Calculated properties

TlNbOBr4 (C2), under biaxial strain of +0.8% in the (010) plane by SCAN => computed E_g 1.4 eV
Fe6CoNi5 (P2/m) by DFT-LDA => computed E_g 0.0 eV
Al2CS (R-3m) by r²SCAN-L => computed E_g 0.2 eV
C15H10O2 (P-1), P = 3 GPa by GW (G0W0@PBEsol) => computed E_g 3.0 eV
NaYIn2I6 (R3) by HSE06 hybrid DFT => computed E_g 3.5 eV
CdMgZn3O5 (P1) by HSE06 hybrid DFT => computed E_g 2.4 eV
SnGeO4 (I-4) by HSE06 hybrid DFT => computed E_g 4.7 eV
C7H8Te (P21), on the lattice of C7H8Se by rVV10 => computed E_g 2.3 eV
Ag4CuAuNb2Te8 (I-4m2) by optB88-vdW => computed E_g 1.0 eV
Cs3TaSe3Te (Cmc2_1) by DFT (PBEsol) => computed E_g 2.0 eV
Fe2CoPt2Ni (P4mm) by HSE06 hybrid DFT (remark: doubtful: the cell isn't fully relaxed) => computed E_g 0.0 eV
C4H5N3O2 (P1), ε = +3% along [100], all other strain components zero by DSH => computed E_g 5.3 eV
FeGe2C6P6 (P-3), lattice parameters set to FePb2C6P6 values by rVV10 => computed E_g 0.7 eV
CO2 (P42/mnm) by TASK => computed E_g 9.4 eV
CaCu4As2 (R-3m), +2.4% shear strain between [11-20] and [1-100] by DFT (PBEsol) => computed E_g 0.0 eV
NbRuSi (P-62m), lattice parameters set to HfRuSi values by HSE06 hybrid DFT => computed E_g 0.0 eV [lab value: unstrained NbRuSi (TiFeSi type, oI36, Ima2): band gap 0 eV (a metal, no gap)]
C6H21BN3P (Cc) by rVV10 => computed E_g 4.5 eV
P2S7 (P-1) by PBE0 => computed E_g 3.5 eV
Nb2MoO8 (Cmm2), under biaxial strain of +3% in the (001) plane by N12-SX => computed E_g 2.6 eV
Sr2Pd4ZnGe3 (P-4m2) by WC => computed E_g 0.0 eV
MgZnBi4Se8 (R3m), lattice parameters set to MgZnIn4Se8 values by HSE06 hybrid DFT => computed E_g 0.6 eV
scheelite calcium wolframate by DFT-LDA => computed E_g 4.0 eV
TlInF2 (Amm2) by HSE06 hybrid DFT => computed E_g 2.3 eV
C24H16F4I2N2 (P-1), +2.4% [010] uniaxial strain by MS-PBEl => computed E_g 3.4 eV
Ba4Sn2SO7 (C2/m) by HSE06 hybrid DFT => computed E_g 3.4 eV
ZnAt2 (P6_3mc) by rev-vdW-DF2 => computed E_g 1.1 eV
Al3VO7 (R3m) by HSE06 hybrid DFT => computed E_g 5.0 eV
β-oxygen by TPSS => computed E_g 1.9 eV
CdSn5Te6 (C2/m), under biaxial strain of +3% in the (001) plane by HSE06 hybrid DFT => computed E_g 0.0 eV
Ga4Al3P2As5 (Imm2) by HSE06 hybrid DFT => computed E_g 2.1 eV
NaPb4Ta3O12 (Im-3m), lattice parameters set to NaBa4Ta3O12 values by MN12-SX => computed E_g 3.7 eV
Ba2ScBiN6 (P4/mmm), ε = +2.4% along [110], all other strain components zero by r²SCAN+SOC => computed E_g 0.0 eV